Relaxed structures from a DFT study of interstitial Na at the threading screw (c-type) dislocation in GaN (P63mc)

They can include metastable forms and reference structures, such as a clean host or a free molecule. Learned potentials proposed many of the starting structures, and made any amorphous part.

The defect in the dipole's cell (Ga336N336Na, charge +1), relaxed in r2SCAN:
673
Lattice="17.5781 -19.2567 2.5678 20.6375 19.2567 -2.5087 0 0 10.3674" pbc="T T T"
N 15.374 13.309 -1.383
N 16.963 10.54 -1.337
N 23.313 10.561 -1.304
N 24.898 13.325 -1.293
N 20.138 10.553 -1.243
N 18.547 13.314 -1.184
N 21.725 13.322 -1.16
N 23.301 16.089 -0.99
Ga 13.749 8.698 -0.918
Ga 26.52 8.727 -0.888
N 20.125 16.081 -0.942
Ga 15.343 11.453 -0.797
Ga 15.342 5.951 -0.66
Ga 24.917 5.986 -0.678
Ga 16.939 8.704 -0.683
Ga 23.328 8.726 -0.668
Ga 24.927 11.473 -0.733
Ga 20.134 8.717 -0.598
Ga 18.536 11.457 -0.616
Ga 21.733 11.467 -0.597
Ga 16.938 14.201 -0.565
Ga 18.537 5.965 -0.51
Ga 21.728 5.978 -0.514
Ga 20.134 14.207 -0.456
Ga 23.328 14.217 -0.509
N 4.26 3.241 -0.254
Ga 16.948 3.215 -0.329
Ga 20.135 3.227 -0.28
Ga 23.315 3.243 -0.347
Ga 18.535 16.951 -0.231
Ga 21.72 16.96 -0.222
Ga 12.197 0.462 0.017
Ga 15.379 0.468 -0.011
Ga 18.557 0.472 0.002
Ga 21.723 0.484 0.012
Ga 24.865 0.514 -0.011
N 32.838 3.239 0.01
N 7.503 3.23 0.054
N 9.268 0.388 0.23
Ga 2.65 2.288 0.23
Ga 5.839 2.285 0.349
Ga 23.363 -2.267 0.378
Ga 34.485 2.281 0.388
N 28.226 -3.181 0.526
Ga 13.821 -2.283 0.477
N 9.056 5.949 0.498
N 31.235 5.966 0.485
Ga 26.53 -2.241 0.626
Ga 31.274 2.316 0.687
N 29.579 3.219 0.664
N 10.62 8.703 0.693
N 29.656 8.728 0.737
Ga 24.964 -5.026 0.783
N 8.948 -3.149 0.772
N 10.743 3.215 0.804
N 7.431 -5.929 0.916
Ga 12.241 -5.023 0.904
Ga 10.634 -2.244 0.934
Ga 9.057 2.383 0.868
Ga 7.399 5.03 0.869
Ga 32.888 5.045 0.864
N 28.065 5.964 0.935
N 12.223 5.947 0.969
N 13.792 8.701 1.038
Ga 10.649 -7.769 1.139
Ga 26.559 -7.796 1.078
Ga 8.986 7.775 1.147
N 26.485 8.728 1.067
Ga 28.135 -5.028 1.195
N 31.378 -3.156 1.164
N 15.386 11.451 1.157
N 24.9 11.493 1.222
N 5.819 -3.168 1.313
N 26.488 3.173 1.335
Ga 29.711 5.034 1.329
N 15.37 5.924 1.297
N 24.9 5.954 1.277
N 16.961 8.693 1.271
N 23.313 8.72 1.286
N 18.552 11.465 1.337
Ga 29.736 -7.794 1.447
Ga 9.063 -4.986 1.359
N 13.799 3.139 1.435
Ga 10.585 5.023 1.387
N 18.548 5.937 1.444
N 21.726 5.949 1.441
N 20.136 8.708 1.355
N 21.725 11.478 1.356
N 16.976 14.224 1.39
N 23.312 14.249 1.445
Ga 7.478 -7.772 1.496
N 34.526 -3.17 1.535
Ga 29.72 -2.211 1.518
Ga 12.163 7.786 1.534
Ga 28.113 7.805 1.547
N 20.14 14.234 1.497
N 16.967 3.169 1.628
N 23.324 3.184 1.61
Ga 13.754 10.535 1.647
Ga 31.319 -5.035 1.692
N 7.169 -0.376 1.658
N 28.235 0.365 1.708
N 20.146 3.182 1.676
Ga 26.523 10.564 1.715
N 18.555 16.992 1.724
N 21.724 16.999 1.732
Ga 5.88 -5.034 1.782
N 4.178 -0.395 1.803
Ga 28.115 2.301 1.848
Ga 26.523 5.056 1.815
Ga 15.345 7.783 1.838
Ga 24.928 7.81 1.847
Ga 15.362 13.261 1.845
Ga 7.403 -2.256 1.885
N 1.046 -0.414 1.854
N 32.93 -0.389 1.919
N 36.108 -0.416 1.924
N 15.408 0.396 1.944
N 24.955 0.414 1.95
Ga 13.751 5.028 1.866
Ga 16.947 10.529 1.893
Ga 23.335 10.557 1.925
Ga 24.934 13.314 1.935
N 29.541 -0.274 2.02
N 12.249 0.29 1.972
N 18.578 0.421 1.957
N 21.759 0.427 1.967
Ga 18.541 7.793 1.996
Ga 21.735 7.805 1.999
Ga 20.14 10.545 1.988
Ga 18.547 13.282 2.044
Ga 12.23 2.219 2.05
Ga 16.946 5.043 2.095
Ga 23.331 5.061 2.081
Ga 21.74 13.297 2.069
Ga 4.26 -2.283 2.186
Ga 32.91 -2.316 2.181
N 2.632 2.35 2.186
Ga 20.139 5.053 2.16
Ga 23.335 16.051 2.237
N 15.42 -16.021 2.309
N 18.627 -16.02 2.25
N 17.008 -2.336 2.273
N 20.196 -2.326 2.256
N 23.393 -2.325 2.336
Ga 8.81 0.342 2.304
Ga 15.376 2.289 2.314
Ga 24.926 2.315 2.279
N 5.814 2.378 2.298
N 34.465 2.358 2.344
Ga 20.145 16.034 2.284
N 13.832 -2.362 2.428
Ga 18.555 2.302 2.394
Ga 21.739 2.31 2.392
N 17.014 -13.284 2.502
N 20.221 -13.283 2.507
N 18.607 -5.071 2.48
N 21.802 -5.066 2.529
N 18.613 -10.547 2.603
N 17.01 -7.812 2.626
N 20.21 -7.808 2.612
N 15.414 -5.081 2.579
N 26.614 -2.35 2.597
Ga 2.624 0.461 2.588
Ga 5.73 0.472 2.581
N 31.255 2.438 2.647
N 13.805 -13.281 2.657
N 23.431 -13.291 2.687
N 15.409 -10.548 2.683
N 21.818 -10.548 2.68
N 24.996 -5.059 2.737
Ga 13.842 -0.46 2.748
Ga 16.996 -0.453 2.696
Ga 20.166 -0.445 2.698
Ga 23.345 -0.435 2.725
Ga 26.536 -0.435 2.742
Ga 34.554 0.466 2.668
Ga 37.696 0.457 2.669
Ga 31.403 0.56 2.66
Ga 17.04 -16.969 2.805
N 13.811 -7.817 2.792
N 23.409 -7.806 2.752
N 8.971 2.269 2.824
N 7.427 5.059 2.822
N 32.86 5.084 2.818
N 25.016 -10.557 2.912
N 12.202 -10.538 2.91
N 12.229 -5.093 2.856
N 10.678 -2.423 2.893
N 26.594 -7.812 3.032
Ga 18.604 -3.202 2.973
Ga 21.782 -3.193 3.01
Ga 4.216 3.212 2.973
Ga 15.434 -14.215 3.129
Ga 18.62 -14.217 3.059
Ga 21.802 -14.221 3.144
N 10.608 -7.774 3.096
N 28.184 -5.087 3.144
Ga 15.437 -3.21 3.062
Ga 10.719 -0.537 3.103
N 9.032 7.764 3.104
Ga 17.023 -11.465 3.236
Ga 20.205 -11.465 3.237
Ga 17.022 -5.96 3.2
Ga 20.198 -5.954 3.178
Ga 24.965 -3.178 3.186
Ga 32.897 3.21 3.24
Ga 15.431 -8.715 3.34
Ga 18.612 -8.711 3.253
Ga 21.792 -8.711 3.319
Ga 23.374 -5.951 3.307
N 9.01 -4.994 3.32
Ga 7.386 3.178 3.267
N 10.63 4.971 3.349
N 29.636 5.028 3.29
Ga 13.835 -11.457 3.39
Ga 23.385 -11.473 3.399
N 29.782 -7.798 3.404
Ga 13.85 -5.974 3.38
Ga 12.3 -3.242 3.36
Ga 24.965 -8.723 3.534
N 7.433 -7.758 3.453
N 29.88 -2.48 3.484
N 12.205 7.753 3.492
N 28.068 7.792 3.504
Ga 12.239 -8.702 3.569
Ga 26.534 -5.972 3.602
N 31.404 -5.072 3.645
N 13.789 10.532 3.603
Ga 10.652 -11.461 3.685
Ga 10.655 -5.935 3.723
N 5.846 -4.984 3.74
Ga 28.142 -3.258 3.68
Ga 8.983 5.922 3.723
Ga 31.292 5.948 3.707
N 26.488 10.56 3.67
N 7.433 -2.174 3.844
N 27.948 2.268 3.798
N 13.796 4.987 3.823
N 26.457 5.044 3.77
N 15.376 7.767 3.794
N 24.894 7.802 3.801
N 16.961 10.543 3.847
N 15.369 13.315 3.799
Ga 9.063 -8.695 3.901
Ga 28.145 -8.719 3.867
Ga 29.622 3.211 3.906
N 18.55 7.784 3.949
Ga 10.571 8.693 3.921
N 20.138 10.554 3.941
N 23.313 10.561 3.879
N 24.899 13.324 3.891
Ga 29.737 -5.974 4.037
Ga 9.083 -3.168 3.976
Ga 29.64 -0.662 3.983
N 12.243 2.176 3.995
Ga 10.568 3.137 3.996
N 16.964 5.015 4.049
N 23.3 5.04 4.034
N 21.723 7.796 3.952
Ga 29.702 8.719 3.964
N 18.547 13.314 3.999
N 21.725 13.321 4.024
Ga 7.48 -5.933 4.144
N 32.984 -2.276 4.135
N 4.262 -2.235 4.142
N 20.134 5.03 4.113
N 24.862 2.28 4.23
Ga 12.155 5.931 4.196
Ga 28.101 5.972 4.163
N 20.13 16.078 4.24
N 23.303 16.088 4.193
N 15.38 2.248 4.268
N 18.551 2.267 4.347
N 21.716 2.276 4.345
Ga 13.748 8.698 4.266
Ga 26.52 8.726 4.296
Ga 31.348 -3.297 4.414
Ga 15.34 11.456 4.386
Ga 5.904 -3.18 4.538
N 2.669 0.503 4.54
N 5.862 0.536 4.512
Ga 15.342 5.951 4.524
Ga 24.914 5.989 4.506
Ga 16.938 8.706 4.5
Ga 23.327 8.727 4.516
Ga 24.927 11.473 4.451
N 16.968 -0.491 4.649
N 31.391 0.422 4.59
N 34.607 0.528 4.627
N 37.718 0.498 4.621
Ga 26.486 3.261 4.569
Ga 20.133 8.717 4.586
Ga 18.536 11.456 4.567
Ga 21.733 11.466 4.587
Ga 16.937 14.195 4.621
N 13.773 -0.51 4.704
N 20.141 -0.484 4.651
N 23.286 -0.484 4.675
N 26.361 -0.497 4.688
Ga 13.741 3.2 4.658
Ga 18.536 5.966 4.673
Ga 21.726 5.979 4.67
Ga 20.135 14.205 4.728
Ga 23.328 14.216 4.675
N 17.022 -16.915 4.761
Ga 34.537 -3.244 4.755
Ga 23.31 3.245 4.837
N 18.586 -3.229 4.928
Ga 7.517 -0.406 4.897
Ga 27.951 0.522 4.923
N 4.263 3.242 4.929
Ga 16.946 3.215 4.855
Ga 20.132 3.228 4.904
N 18.613 -14.173 5.012
N 15.385 -3.234 5.018
N 21.78 -3.228 4.965
Ga 4.279 -0.453 5.038
Ga 33.056 -0.457 4.963
Ga 18.546 16.947 4.955
Ga 21.723 16.959 4.962
N 15.416 -14.173 5.082
N 21.807 -14.169 5.097
N 20.2 -5.967 5.132
N 24.968 -3.234 5.143
Ga 1.095 -0.465 5.084
N 10.467 -0.408 5.083
N 17.01 -11.439 5.189
N 20.21 -11.439 5.19
N 18.606 -8.703 5.206
N 16.999 -5.968 5.153
Ga 36.159 -0.481 5.152
Ga 12.197 0.462 5.201
Ga 15.377 0.468 5.172
Ga 18.553 0.472 5.185
Ga 21.714 0.485 5.194
Ga 24.845 0.51 5.169
N 7.504 3.231 5.238
N 32.84 3.215 5.203
N 13.808 -11.438 5.343
N 15.403 -8.703 5.293
N 21.808 -8.709 5.273
N 13.792 -5.965 5.336
N 23.399 -5.974 5.263
N 12.164 -3.209 5.323
N 23.408 -11.455 5.352
N 9.269 0.388 5.414
Ga 2.653 2.289 5.414
Ga 15.444 -16.046 5.534
Ga 18.623 -16.045 5.478
N 12.198 -8.704 5.525
N 25.001 -8.734 5.49
Ga 16.996 -2.283 5.503
Ga 20.174 -2.279 5.485
Ga 5.841 2.285 5.533
N 10.609 -11.466 5.641
N 26.577 -5.998 5.559
N 28.12 -3.273 5.632
Ga 23.344 -2.267 5.564
Ga 34.503 2.295 5.582
Ga 17.026 -13.294 5.731
Ga 20.204 -13.294 5.737
N 10.589 -5.938 5.682
Ga 18.601 -5.035 5.71
Ga 13.82 -2.283 5.661
N 9.057 5.95 5.682
N 31.23 5.955 5.665
Ga 18.612 -10.541 5.834
N 28.193 -8.731 5.825
Ga 20.199 -7.789 5.843
Ga 15.42 -5.038 5.81
Ga 21.78 -5.033 5.759
Ga 26.489 -2.252 5.793
Ga 13.847 -13.29 5.884
Ga 23.382 -13.306 5.914
Ga 15.429 -10.541 5.913
Ga 21.793 -10.546 5.91
N 9.02 -8.703 5.857
Ga 17.017 -7.789 5.857
Ga 31.291 2.248 5.86
N 29.598 3.17 5.857
N 10.62 8.704 5.877
N 29.656 8.724 5.92
Ga 13.831 -7.79 6.023
Ga 23.379 -7.796 5.981
N 29.775 -5.957 5.996
Ga 24.949 -5.034 5.965
N 8.948 -3.149 5.955
N 10.744 3.215 5.987
Ga 32.886 5.038 6.031
Ga 24.974 -10.567 6.141
Ga 12.24 -10.543 6.138
N 7.431 -5.93 6.1
Ga 12.24 -5.024 6.088
Ga 10.634 -2.245 6.118
Ga 9.057 2.384 6.053
Ga 7.4 5.03 6.053
N 28.068 5.95 6.118
Na 31.021 -0.834 6.239
N 12.223 5.947 6.152
N 13.791 8.702 6.222
Ga 10.649 -7.771 6.323
Ga 26.546 -7.816 6.263
Ga 8.987 7.776 6.331
N 26.487 8.724 6.251
N 15.387 11.449 6.34
Ga 28.089 -5.082 6.369
N 31.289 -3.135 6.357
N 24.901 11.492 6.406
Ga 9.063 -4.987 6.543
N 5.82 -3.169 6.497
N 26.48 3.17 6.525
Ga 29.713 5.007 6.503
N 15.37 5.925 6.48
N 24.9 5.953 6.461
N 16.961 8.693 6.454
N 20.136 8.709 6.539
N 23.313 8.719 6.47
N 18.552 11.466 6.521
N 21.726 11.479 6.54
Ga 29.734 -7.8 6.63
N 13.798 3.139 6.619
Ga 10.585 5.023 6.571
N 18.547 5.938 6.628
N 21.724 5.95 6.624
N 16.975 14.226 6.574
N 23.312 14.249 6.629
Ga 7.478 -7.773 6.68
N 34.533 -3.176 6.714
Ga 12.163 7.786 6.719
Ga 28.116 7.796 6.729
N 20.14 14.235 6.681
Ga 29.425 -2.446 6.797
N 7.171 -0.376 6.841
N 16.965 3.169 6.811
N 23.315 3.187 6.793
Ga 13.754 10.536 6.831
Ga 31.312 -5.029 6.871
N 28.044 0.317 6.897
N 20.142 3.183 6.859
Ga 26.524 10.561 6.898
N 18.555 16.991 6.906
N 21.721 16.999 6.916
Ga 5.88 -5.035 6.966
N 1.055 -0.415 7.038
N 4.181 -0.395 6.987
Ga 28.093 2.265 7.037
Ga 13.751 5.028 7.049
Ga 26.522 5.052 7.001
Ga 15.345 7.784 7.022
Ga 24.929 7.809 7.031
Ga 15.364 13.258 7.031
Ga 7.404 -2.256 7.068
N 32.984 -0.352 7.063
N 36.129 -0.421 7.108
N 15.405 0.397 7.128
N 18.572 0.421 7.14
N 24.907 0.415 7.131
Ga 16.948 10.528 7.077
Ga 23.335 10.557 7.109
Ga 24.934 13.314 7.119
N 29.21 -0.442 7.228
N 12.248 0.29 7.156
N 21.742 0.428 7.15
Ga 12.229 2.219 7.234
Ga 18.541 7.793 7.18
Ga 21.735 7.806 7.183
Ga 20.14 10.546 7.172
Ga 18.547 13.283 7.229
Ga 16.945 5.044 7.279
Ga 20.138 5.054 7.344
Ga 23.329 5.062 7.265
Ga 21.739 13.298 7.253
N 18.632 -16.017 7.433
Ga 4.261 -2.284 7.37
N 20.193 -2.326 7.441
Ga 32.957 -2.308 7.378
N 2.636 2.35 7.37
Ga 23.334 16.052 7.421
N 15.43 -16.013 7.492
N 17.006 -2.336 7.457
N 23.389 -2.326 7.524
Ga 8.811 0.342 7.488
Ga 15.375 2.289 7.498
Ga 24.912 2.313 7.461
N 5.816 2.378 7.482
N 34.484 2.354 7.544
Ga 20.143 16.035 7.47
N 13.831 -2.362 7.612
Ga 18.553 2.302 7.577
Ga 21.734 2.311 7.576
N 17.017 -13.281 7.685
N 20.223 -13.282 7.691
N 18.606 -5.072 7.664
N 21.801 -5.067 7.713
N 13.805 -13.285 7.84
N 18.614 -10.546 7.787
N 17.01 -7.812 7.81
N 20.211 -7.808 7.796
N 15.413 -5.081 7.763
N 26.613 -2.346 7.777
Ga 2.629 0.462 7.773
Ga 5.732 0.473 7.765
N 31.293 2.452 7.84
N 23.432 -13.29 7.871
N 15.408 -10.549 7.866
N 21.818 -10.547 7.864
N 23.409 -7.806 7.935
N 24.996 -5.06 7.92
Ga 13.841 -0.46 7.933
Ga 16.993 -0.453 7.88
Ga 20.158 -0.446 7.883
Ga 23.323 -0.435 7.911
Ga 26.474 -0.437 7.939
Ga 34.603 0.456 7.889
Ga 37.711 0.457 7.856
Ga 17.047 -16.967 7.986
N 13.81 -7.818 7.976
N 12.229 -5.094 8.04
N 8.972 2.269 8.008
N 7.428 5.06 8.006
N 32.868 5.122 7.987
N 25.017 -10.555 8.097
N 12.2 -10.542 8.095
N 10.677 -2.424 8.077
Ga 18.622 -14.215 8.242
N 26.597 -7.806 8.219
Ga 15.436 -3.211 8.246
Ga 18.602 -3.203 8.157
Ga 21.781 -3.195 8.195
Ga 31.772 0.712 8.177
Ga 4.218 3.213 8.157
Ga 15.438 -14.21 8.311
Ga 21.803 -14.22 8.328
N 10.608 -7.776 8.28
N 28.186 -5.063 8.334
Ga 10.719 -0.537 8.287
N 9.033 7.767 8.288
Ga 17.024 -11.463 8.42
Ga 20.206 -11.464 8.421
Ga 18.612 -8.71 8.437
Ga 17.021 -5.96 8.384
Ga 20.198 -5.954 8.362
Ga 24.971 -3.181 8.368
Ga 32.938 3.278 8.423
Ga 15.431 -8.715 8.523
Ga 21.792 -8.71 8.503
Ga 23.374 -5.951 8.492
N 9.009 -4.995 8.504
Ga 12.299 -3.243 8.544
Ga 7.387 3.179 8.451
N 10.63 4.972 8.533
N 29.644 5.036 8.463
Ga 13.835 -11.459 8.572
Ga 23.386 -11.471 8.583
N 7.433 -7.76 8.637
N 29.782 -7.796 8.587
Ga 13.849 -5.975 8.564
Ga 24.967 -8.719 8.72
N 29.898 -2.491 8.705
N 12.205 7.755 8.676
N 28.07 7.793 8.686
Ga 12.238 -8.705 8.752
Ga 26.537 -5.965 8.793
N 31.411 -5.077 8.822
N 13.79 10.532 8.787
Ga 10.651 -11.469 8.867
Ga 10.654 -5.936 8.907
N 5.846 -4.984 8.924
Ga 8.984 5.924 8.907
Ga 31.293 5.96 8.894
N 26.489 10.561 8.853
Ga 28.145 -3.254 8.966
N 7.432 -2.174 9.027
N 27.968 2.256 8.982
N 13.797 4.988 9.007
N 26.463 5.041 8.956
N 15.376 7.767 8.977
N 24.896 7.801 8.985
Ga 9.063 -8.698 9.084
Ga 28.146 -8.718 9.052
Ga 29.605 3.236 9.097
N 18.551 7.783 9.133
N 21.724 7.795 9.136
Ga 10.572 8.697 9.104
Ga 29.702 8.723 9.147
Ga 29.744 -5.972 9.219
Ga 9.082 -3.168 9.16
Ga 29.713 -0.644 9.161
N 12.244 2.176 9.179
Ga 10.569 3.138 9.18
N 16.965 5.014 9.233
N 23.303 5.039 9.218
Ga 7.48 -5.934 9.327
N 32.99 -2.266 9.312
N 4.261 -2.235 9.326
N 20.136 5.029 9.297
Ga 28.103 5.977 9.347
N 24.869 2.279 9.412
Ga 12.155 5.932 9.38
N 15.381 2.248 9.451
N 18.553 2.266 9.531
N 21.721 2.276 9.529
Ga 31.381 -3.303 9.595
Ga 5.903 -3.18 9.722
N 2.661 0.502 9.725
N 5.859 0.535 9.697
Ga 26.496 3.252 9.746
N 16.97 -0.491 9.834
N 20.148 -0.483 9.836
N 34.523 0.483 9.843
N 37.698 0.495 9.807
Ga 13.742 3.201 9.841
N 17.031 -16.915 9.943
Ga 34.538 -3.241 9.946
N 13.774 -0.51 9.888
N 23.302 -0.481 9.864
N 26.399 -0.48 9.9
N 31.35 0.414 9.956
N 18.591 -3.228 10.112
Ga 7.515 -0.406 10.081
Ga 28.02 0.496 10.106
N 18.616 -14.171 10.196
N 15.387 -3.233 10.202
N 21.792 -3.226 10.15
Ga 4.274 -0.453 10.222
N 15.421 -14.168 10.267
N 21.809 -14.167 10.281
N 17.001 -5.966 10.337
N 20.205 -5.965 10.316
N 25.002 -3.224 10.33
Ga 1.083 -0.465 10.268
Ga 32.954 -0.538 10.342
Ga 36.127 -0.479 10.339
N 10.467 -0.408 10.267
N 17.012 -11.436 10.373
N 20.212 -11.437 10.373
N 18.609 -8.701 10.39
N 23.41 -5.968 10.448
N 23.412 -11.45 10.537
N 13.813 -11.427 10.526
N 15.406 -8.699 10.476
N 21.812 -8.706 10.457
N 13.793 -5.963 10.52
N 12.164 -3.208 10.507
Ga 15.461 -16.04 10.722
Ga 18.628 -16.044 10.663
N 12.199 -8.7 10.708
N 25.011 -8.722 10.675
N 26.608 -5.965 10.749
Ga 16.999 -2.283 10.686
Ga 20.181 -2.278 10.669
N 10.61 -11.459 10.824
Ga 17.031 -13.291 10.916
Ga 20.207 -13.292 10.921
N 10.589 -5.937 10.866
Ga 18.604 -5.034 10.894
Ga 21.787 -5.032 10.943
Ga 18.614 -10.539 11.018
N 9.02 -8.701 11.04
N 28.197 -8.727 11.009
Ga 17.019 -7.787 11.041
Ga 20.202 -7.787 11.027
Ga 15.422 -5.037 10.994
Ga 13.858 -13.273 11.069
Ga 23.384 -13.303 11.098
Ga 15.434 -10.535 11.097
Ga 21.796 -10.543 11.094
Ga 13.832 -7.788 11.206
Ga 23.384 -7.791 11.165
N 29.789 -5.951 11.176
Ga 24.978 -10.559 11.325
Ga 12.241 -10.538 11.321
